First-principles data

tetragonal Y₂BiO₂(103) covered by hexagonal WN(101̄0) by r2SCAN+rVV10 → W_sep 1.38 J m⁻², shortest nearest-neighbor distance across the interface 2.04 Å, work function of WN minus that of Y₂BiO₂ 1.54 eV
film of NbSn₂ on Ge(001) by r2SCAN with HSE06 band edges (remark: this method failed its lab check) → Schottky barrier to the conduction band 0.71 eV, Schottky barrier to the valence band -0.06 eV
S-for-As substitution at the Pd/GaAs interface, Pd(001) on GaAs(001), 0.78 x 10^14 cm^-2 by DFT (r2SCAN) (remark: an idealized interface; this method failed its lab check on Si and Ge) → change in n-type Schottky barrier height (doped − undoped) -0.09 eV
Zn(0001) deposited on tetragonal zirconia-type ZrO₂(001) by r2SCAN+rVV10 → equilibrium interfacial distance d0 2.57 Å
rutile RuO₂(110) covered by orthorhombic Nb₅B₆(010) by r2SCAN+rVV10 → W_sep 4.82 J m⁻², shortest nearest-neighbor distance across the interface 2.03 Å, work function of Nb₅B₆ minus that of RuO₂ -1.19 eV
film of TiAl₃ on H-terminated diamond(111) by DFT (r2SCAN) → interfacial energy σ 0.66 J m⁻²
tetragonal HgCdTe₂(112) [zincblende (110)] covered by trigonal TiSe₂(0001) by r2SCAN+rVV10 → shortest nearest-neighbor distance across the interface 3.41 Å, interface dipole 0.32 eV
a-Al₀.₅Hf₀.₅O₁.₂₇N₀.₃₂ in contact with InSb by DFT (r2SCAN) (remark: a learned potential made the glass; this method failed its lab check) → mass density of the insulator 6.585 g/cc, ε∞ of the gate dielectric 3.885
rutile RuO₂(110) covered by cubic YPt₃(100) by r2SCAN+rVV10 → W_sep 3.15 J m⁻², shortest nearest-neighbor distance across the interface 2.14 Å, work function of YPt₃ minus that of RuO₂ -1.55 eV
film of TaN on SiGe(110) by r2SCAN with HSE06 band edges (remark: this method failed its lab check) → Schottky barrier to the conduction band 0.69 eV, Schottky barrier to the valence band 0.34 eV
trigonal Li₂ZrF₆(101̄0)/trigonal La₂O₃(0001) heterointerface by r2SCAN+rVV10 with HSE06 band edges → ΔEv (Li₂ZrF₆ relative to La₂O₃) -4.31 eV, ΔEc (Li₂ZrF₆ relative to La₂O₃) -0.60 eV
I4/mmm In(001) on I-42d CuBSe2(103) by r2SCAN+rVV10 → shortest nearest-neighbor distance across the interface 2.58 Å, interface dipole -0.37 eV